{"compound": "Cs2TaVS6", "space_group": "Fm-3m", "method": "PET-OMAD-S (machine-learned potential)", "shear modulus (Hill average) [GPa]": 49.73, "Young's modulus (Hill average) [GPa]": 124.3, "elastic constant C11 [GPa]": 158.9, "elastic constant C12 [GPa]": 44.49, "elastic constant C44 [GPa]": 45.29}
{"compound": "ordered Cd0.25Hg0.75S0.75Se0.25", "space_group": "Amm2", "method": "DFT (PBE)", "shear modulus (Hill average) [GPa]": 15.47, "Young's modulus (Hill average) [GPa]": 41.96, "Poisson's ratio (Hill average)": 0.356, "longitudinal speed of sound in a polycrystal [km/s]": 3.216, "transverse speed of sound in a polycrystal [km/s]": 1.520, "elastic Debye temperature [K]": 168.6}
{"compound": "ordered Ba0.5Ca0.5ZrO3", "space_group": "P4/mmm", "system": "on the lattice of BaSrZr2O6", "method": "SevenNet-l3i5 (machine-learned potential)", "shear modulus (Hill average) [GPa]": 71.01, "Young's modulus (Hill average) [GPa]": 183.1, "elastic constant C11 [GPa]": 288.7, "elastic constant C12 [GPa]": 76.81, "elastic constant C13 [GPa]": 70.88, "elastic constant C33 [GPa]": 290.9}
{"compound": "Mo2Pd3", "space_group": "Cmcm", "method": "EAM (force field)", "shear modulus (Hill average) [GPa]": 28.25, "Young's modulus (Hill average) [GPa]": 79.65, "highest zone-centre vibration of the computed cell [cm⁻¹]": 191.2, "Poisson's ratio (Hill average)": 0.410, "longitudinal speed of sound in a polycrystal [km/s]": 4.189, "transverse speed of sound in a polycrystal [km/s]": 1.637}
{"compound": "Ga3P2As", "space_group": "P3m1", "system": "on the lattice of In3P2As", "method": "r2SCAN+rVV10", "shear modulus (Hill average) [GPa]": 35.71, "Young's modulus (Hill average) [GPa]": 68.94, "elastic constant C11 [GPa]": 72.35, "elastic constant C12 [GPa]": -1.14, "elastic constant C13 [GPa]": -5.21, "elastic constant C33 [GPa]": 71.89}
{"compound": "Nb2V3Mo3", "space_group": "Pmm2", "method": "PET-OMat-S (machine-learned potential)", "shear modulus (Hill average) [GPa]": 43.64, "Young's modulus (Hill average) [GPa]": 122.1}
{"compound": "omeiite (OsAs2)", "space_group": "Pnnm", "method": "PET-OMAD-S+D3(BJ) (machine-learned potential)", "shear modulus (Hill average) [GPa]": 118.5, "Young's modulus (Hill average) [GPa]": 290.8}
{"compound": "ordered Sc0.8In0.2N", "space_group": "R-3m", "method": "PET-OMAD-S (machine-learned potential)", "shear modulus (Hill average) [GPa]": 129.4, "Young's modulus (Hill average) [GPa]": 318.6, "elastic constant C11 [GPa]": 395.7, "elastic constant C12 [GPa]": 106.0, "elastic constant C13 [GPa]": 97.73, "elastic constant C33 [GPa]": 378.8}